Calculations on KGeP (space group No. 160) with r2SCAN yield an average electron effective mass of 0.32 m_e.